Al at the Σ5 (001) twist grain boundary in fcc Rh (one solute atom per 0.72 nm²) was studied in RPBE (remark: only its sign in r2SCAN was checked against measurements), where its effect of solute on work of separation, per solute atom, Rice-Wang (positive = cohesion-enhancing, negative = embrittling), ground-state solute site on either fracture surface equals 0.00 eV.
Within ωB97M-V//ωB97X-D3(BJ), the ligand redistribution SiCl₄(g) + Al(C₂H₅)₃(g) → SiCl₃CH₂CH₃(g) + Al(C₂H₅)₂Cl(g) (remark: not checked against measurements) is found to have an enthalpy of the singlet transition state relative to the separated reactants at 298 K of 69.6 kJ mol⁻¹.
Zr(NMe2)4 adsorbed on amorphous Si3N4 with 4.3 NH2 and 4.3 NH per nm² (associative (non-dissociative) adsorption at 0.86 nm⁻²) was studied in RPBE-D3//r²SCAN+rVV10 (remark: not checked against measurements; partly dissociated, with a bond stretched by over 18%; one small patch, and a learned potential made the glass; the surface is metastable, as it has a lower form; a bond of the surface opens), where its adsorption energy, defined as E(adsorbate/surface) − E(surface) − E(free adsorbate) equals -1.88 eV.
The point defect O_{P} in cubic boron phosphide (q = -1, O relaxed off-site, no electron–phonon scattering) was studied in PBEsol (partly with r²SCAN force constants) + T-matrix and Boltzmann transport (remark: the same calculation in r2SCAN missed its lab check on dopants that give free carriers; from a small supercell, whose images affect the defect strongly), where its critical defect concentration for a 10% drop in κL at 300 K equals 1.5e+18 cm^-3 and its critical defect concentration for a 50% drop in κL at 300 K equals 2.6e+19 cm^-3.